formula	space group	system	theory	remark	result
MgHgSi2As4	I-4	-	HSE06 with spin-orbit coupling	-	Eg,dir − Eg (HSE06+SOC) 0.00 eV; Eg(HSE06) − Eg(HSE06+SOC) 0.07 eV
Ga2TeS5	P1	(001) surface	r²SCAN+rVV10	may be polar	surface energy γ 0.41 J/m^2
Ti4PbC3	P63/mmc	-	r²SCAN+rVV10	-	modulus of rigidity (G) 126 GPa; E 306 GPa
beta-Ta3Ge	-	(110) surface plane	PET-MAD, on structures that it relaxed and DFT didn't	on (110), with the saddle 0.34 eV below the gas	MLIP activation barrier Ea for H2 dissociation from the gas phase at MLIP-optimized geometries 0.00 eV
RbNbOI4	C2	-	HSE06	-	calculated smallest direct band-gap energy Eg,dir 1.72 eV; calculated band gap including spin-orbit coupling 1.60 eV
Pt15WSe16	Fmm2	-	r2SCAN	-	max. atomic moment 1.99 μB; spontaneous magnetization 0.00 T; energy gain of the FM state over the most stable alternative spin configuration -12 meV per magnetic atom
CdC2O2N2H6I2	P-1	scheme: MBD-FI, parts: chains	HSE06+TS (on r²SCAN+rVV10's structures)	-	HSE06+TS chain binding energy 337 meV/Å
KHo2CuSe4	Cmcm	(130) surface plane	r2SCAN	-	surface energy γ 0.45 J/m^2
ZrTi4N	C2/c	(001) surface plane	r2SCAN	-	surface energy γ 2.35 J/m^2
Zr2AlB6	P6/mmm	-	r2SCAN	-	ΔEf -0.67 eV/atom
Ca2TiIrO6	P21/c	-	r2SCAN	-	atomic volume 11.3 A^3/atom
TiNb4C4	C2/m	(31-2) surface plane	r2SCAN	-	work function Φ 3.77 eV
SrScBi	I4/mmm	-	r²SCAN+rVV10	-	calculated electronic band gap 0.00 eV
ZnMnGeO4	Pnma	-	HSE06	-	ε(0) 10.7
In2ZrSe3	P21/m	point defect V_Se[0]	r²SCAN+rVV10	-	M_tot(with vacancy) − M_tot(pristine) 0.00 μB
Y4GeN3	P63/mmc	-	r2SCAN	-	atomic volume 16.9 A^3/atom